First-principles data

formula; case; theory; remark; result
a-SiO2 slab with 4.1 OH per nm² following Mo(CO)6 → Mo(CO)5(ads) + CO(g); H2 adsorbed, 1.45 nm² of surface per supercell; transition-state theory on rev-vdW-DF2//r2SCAN+rVV10; "not checked against measurements; one patch of a glass that a learned potential made; the slab has a lower form"; "Arrhenius activation energy for molecular desorption (250 °C) 0.03 eV; log10 k_des (k_des in s⁻¹) for desorption of the intact molecule at 150 °C 10.9; log10 k_des (k_des in s⁻¹) for desorption of the intact molecule at 250 °C 11.0; log10 k_des (k_des in s⁻¹) for desorption of the intact molecule at 350 °C 11.0; log10 k_des (k_des in s⁻¹) for desorption of the intact molecule at 450 °C 11.0"
hydroxylated monoclinic ZrO2(-111), with 4.5 bridging OH per nm²; tetrakis(dimethylamido)zirconium adsorbed, 1.33 nm² cell; transition-state theory on ωB97M-V//r2SCAN+rVV10; "not checked against measurements; includes a rearrangement of the surface"; "Arrhenius activation energy for molecular desorption (250 °C) 3.17 eV; log10 k_des (k_des in s⁻¹) for desorption of the intact molecule at 150 °C -12.2; log10 k_des (k_des in s⁻¹) for desorption of the intact molecule at 250 °C -5.0; log10 k_des (k_des in s⁻¹) for desorption of the intact molecule at 350 °C -0.1; log10 k_des (k_des in s⁻¹) for desorption of the intact molecule at 450 °C 3.4"
amorphous TiO2 with 4.1 OH per nm²; "H2O adsorbed on a full inhibitor layer of (dimethylamino)trimethylsilane (bound by SiMe3(NMe2) + H* → SiC3H9* + C2H7N; 3.4 per nm²), 1.46 nm² cell"; transition-state theory on r2SCAN+rVV10; "this method missed its lab check on layers' densities and losses; one patch of a glass that a learned potential made"; "Arrhenius activation energy for molecular desorption (250 °C) 0.36 eV; log10 of the attempt frequency for molecular desorption in s⁻¹ at 250 °C 15.1; log10 k_des (k_des in s⁻¹) for desorption of the intact molecule at 150 °C 10.8; log10 k_des (k_des in s⁻¹) for desorption of the intact molecule at 250 °C 11.7; log10 k_des (k_des in s⁻¹) for desorption of the intact molecule at 350 °C 12.2; log10 k_des (k_des in s⁻¹) for desorption of the intact molecule at 450 °C 12.6"
clean (110) surface of tungsten; "tetraisopropoxohafnium adsorbed on a full inhibitor layer of bis(dimethylamino)dimethylsilane (bound by SiMe2(NMe2)2 → SiC4H12N* + C2H6N*; 1.3 per nm²), less one molecule per cell,, 1.48 nm² of surface per supercell"; transition-state theory on rev-vdW-DF2//r2SCAN+rVV10; "not checked against measurements; with estimated vibrations"; "Arrhenius activation energy for molecular desorption (250 °C) 2.46 eV; log10 k_des (k_des in s⁻¹) for desorption of the intact molecule at 150 °C -6.7; log10 k_des (k_des in s⁻¹) for desorption of the intact molecule at 250 °C -1.1; log10 k_des (k_des in s⁻¹) for desorption of the intact molecule at 350 °C 2.7"
clean (111) surface of copper; ethanol adsorbed, 0.88 nm² of surface per supercell; transition-state theory on r2SCAN+rVV10; -; "Arrhenius activation energy for molecular desorption (250 °C) 0.55 eV; log10 of the attempt frequency for molecular desorption in s⁻¹ at 250 °C 15.9; log10 k_des (k_des in s⁻¹) for desorption of the intact molecule at 150 °C 9.3; log10 k_des (k_des in s⁻¹) for desorption of the intact molecule at 250 °C 10.6; log10 k_des (k_des in s⁻¹) for desorption of the intact molecule at 350 °C 11.4; log10 k_des (k_des in s⁻¹) for desorption of the intact molecule at 450 °C 12.0"
clean (0001) surface of ruthenium; "methoxo(methyl)bis(methylcyclopentadienyl)hafnium adsorbed on a full inhibitor layer of aniline (bound by aniline → C6H6N* + ½ H2; 1.9 per nm²), less one molecule per cell,, 1.57 nm² of surface per supercell"; transition-state theory on optB88-vdW//r2SCAN+rVV10; "not checked against measurements; with estimated vibrations"; "Arrhenius activation energy for molecular desorption (250 °C) 1.52 eV; log10 k_des (k_des in s⁻¹) for desorption of the intact molecule at 150 °C 3.3; log10 k_des (k_des in s⁻¹) for desorption of the intact molecule at 250 °C 6.8; log10 k_des (k_des in s⁻¹) for desorption of the intact molecule at 350 °C 9.1"
clean (110) surface of molybdenum; "MoO2Br2 adsorbed on a full inhibitor layer of bis(dimethylamino)dimethylsilane (bound by SiMe2(NMe2)2 → SiC6H17N2* + ½ H2; 2.0 per nm²), less one molecule per cell,, 1.54 nm² of surface per supercell"; transition-state theory on r2SCAN+rVV10; "not checked against measurements; with estimated vibrations"; "Arrhenius activation energy for molecular desorption (400 °C) 5.85 eV; log10 of the attempt frequency for molecular desorption in s⁻¹ at 400 °C 18.2; log10 k_des (k_des in s⁻¹) for desorption of the intact molecule at 250 °C -38.2; log10 k_des (k_des in s⁻¹) for desorption of the intact molecule at 400 °C -25.6; log10 k_des (k_des in s⁻¹) for desorption of the intact molecule at 550 °C -17.6"
β-Si3N4(0001) surface terminated with 6.0 OH nm⁻² and 6.0 NH nm⁻²; "tetrakis(dimethylamido)hafnium adsorbed on a full inhibitor layer of (dimethylamino)trimethylsilane (bound by SiMe3(NMe2) + H* → SiC3H9* + C2H7N; 2.0 per nm²), less one molecule per cell,, 1.50 nm² of surface per supercell"; transition-state theory on ωB97M-V//r2SCAN+rVV10; "not checked against measurements; the slab has a lower form; with estimated vibrations"; "Arrhenius activation energy for molecular desorption (250 °C) 1.36 eV; log10 k_des (k_des in s⁻¹) for desorption of the intact molecule at 150 °C 3.7; log10 k_des (k_des in s⁻¹) for desorption of the intact molecule at 250 °C 6.8; log10 k_des (k_des in s⁻¹) for desorption of the intact molecule at 350 °C 8.8"
amorphous Al2O3 surface bearing 7.2 OH groups per nm²; "bis(tert-butylimido)bis(dimethylamido)molybdenum adsorbed on a full inhibitor layer of aniline (bound by aniline + OH* → C6H6N* + H2O; 4.5 per nm²), less one molecule per cell,, 1.11 nm² of surface per supercell"; transition-state theory on optB88-vdW//r2SCAN+rVV10; "not checked against measurements; crowded by its periodic images; one patch of a glass that a learned potential made; the slab has a lower form; with estimated vibrations"; "Arrhenius activation energy for molecular desorption (250 °C) 1.03 eV; log10 k_des (k_des in s⁻¹) for desorption of the intact molecule at 150 °C 7.4; log10 k_des (k_des in s⁻¹) for desorption of the intact molecule at 250 °C 9.8; log10 k_des (k_des in s⁻¹) for desorption of the intact molecule at 350 °C 11.4"
amorphous HfO2 surface bearing 6.7 OH groups per nm²; "(cyclopentadienyl)tris(dimethylamido)hafnium adsorbed on a full inhibitor layer of benzenethiol (bound by PhSH + OH* → C6H5S* + H2O; 4.2 per nm²), 1.19 nm² of surface per supercell"; transition-state theory on r2SCAN+rVV10; "not checked against measurements; one patch of a glass that a learned potential made; with estimated vibrations"; "Arrhenius activation energy for molecular desorption (250 °C) 0.71 eV; log10 of the attempt frequency for molecular desorption in s⁻¹ at 250 °C 19.1; log10 k_des (k_des in s⁻¹) for desorption of the intact molecule at 150 °C 10.6; log10 k_des (k_des in s⁻¹) for desorption of the intact molecule at 250 °C 12.3"
clean TiC(100) surface; MoF6 adsorbed, 1.21 nm² of surface per supercell; transition-state theory on rev-vdW-DF2//r2SCAN+rVV10; not checked against measurements; "Arrhenius activation energy for molecular desorption (250 °C) 2.32 eV; log10 k_des (k_des in s⁻¹) for desorption of the intact molecule at 150 °C -9.4; log10 k_des (k_des in s⁻¹) for desorption of the intact molecule at 250 °C -4.1; log10 k_des (k_des in s⁻¹) for desorption of the intact molecule at 350 °C -0.5; log10 k_des (k_des in s⁻¹) for desorption of the intact molecule at 450 °C 2.1"
clean silicon (100) surface with p(2×2) ordering of buckled dimers; GeH4 adsorbed, 1.18 nm² of surface per supercell; transition-state theory on HSE06-D3(BJ)//r2SCAN+rVV10; not checked against measurements; "Arrhenius activation energy for molecular desorption (250 °C) 0.52 eV; log10 k_des (k_des in s⁻¹) for desorption of the intact molecule at 150 °C 8.6; log10 k_des (k_des in s⁻¹) for desorption of the intact molecule at 250 °C 9.8; log10 k_des (k_des in s⁻¹) for desorption of the intact molecule at 350 °C 10.6; log10 k_des (k_des in s⁻¹) for desorption of the intact molecule at 450 °C 11.2"
Cu2O(100) with 5.6 bridging OH per nm² (a model of copper's native oxide); trimethoxy(propyl)silane adsorbed, 1.43 nm² cell; transition-state theory on r2SCAN+rVV10; not checked against measurements; "Arrhenius activation energy for molecular desorption (250 °C) 1.03 eV; log10 of the attempt frequency for molecular desorption in s⁻¹ at 250 °C 19.4; log10 k_des (k_des in s⁻¹) for desorption of the intact molecule at 150 °C 7.1; log10 k_des (k_des in s⁻¹) for desorption of the intact molecule at 250 °C 9.5; log10 k_des (k_des in s⁻¹) for desorption of the intact molecule at 350 °C 11.1; log10 k_des (k_des in s⁻¹) for desorption of the intact molecule at 450 °C 12.2"
bare Co(0001); "MoO2Cl2 adsorbed on a full inhibitor layer of aniline (bound by aniline → C6H6N* + ½ H2; 2.0 per nm²), 1.47 nm² cell"; transition-state theory on r2SCAN+rVV10; "not checked against measurements; the inhibitors move aside, over an unknown barrier; with estimated vibrations"; "Arrhenius activation energy for molecular desorption (400 °C) 1.80 eV; log10 of the attempt frequency for molecular desorption in s⁻¹ at 400 °C 17.2; log10 k_des (k_des in s⁻¹) for desorption of the intact molecule at 250 °C -0.2; log10 k_des (k_des in s⁻¹) for desorption of the intact molecule at 400 °C 3.7; log10 k_des (k_des in s⁻¹) for desorption of the intact molecule at 550 °C 6.2"
amorphous Si2N2O with 1.7 NH2, 3.4 OH and 3.4 NH per nm²; GeCl4 adsorbed, 1.18 nm² cell; transition-state theory on optB88-vdW//r2SCAN+rVV10; "not checked against measurements; includes a surface proton's move; one patch of a glass that a learned potential made; the slab has a lower form"; "Arrhenius activation energy for molecular desorption (250 °C) 0.68 eV; log10 k_des (k_des in s⁻¹) for desorption of the intact molecule at 150 °C 9.5; log10 k_des (k_des in s⁻¹) for desorption of the intact molecule at 250 °C 11.1; log10 k_des (k_des in s⁻¹) for desorption of the intact molecule at 350 °C 12.1; log10 k_des (k_des in s⁻¹) for desorption of the intact molecule at 450 °C 12.8"
Si0.5Ge0.5(100), with OH on each dimer's Si and H on its Ge, on alternate sides of the row; aniline adsorbed, 1.22 nm² of surface per supercell; transition-state theory on ωB97M-V//r2SCAN+rVV10; "not checked against measurements; one random arrangement of the alloy"; "Arrhenius activation energy for molecular desorption (250 °C) 0.68 eV; log10 k_des (k_des in s⁻¹) for desorption of the intact molecule at 150 °C 9.4; log10 k_des (k_des in s⁻¹) for desorption of the intact molecule at 250 °C 11.0; log10 k_des (k_des in s⁻¹) for desorption of the intact molecule at 350 °C 12.0; log10 k_des (k_des in s⁻¹) for desorption of the intact molecule at 450 °C 12.8"